Simulation summary

Formula; Space group; Theory; Remark; Magnetization M [Bohr magnetons per atom]
VAs2O5; #36; r²SCAN+U; -; 0.00
CoRu3; #164; r²SCAN; the magnetic order is undecided; 0.42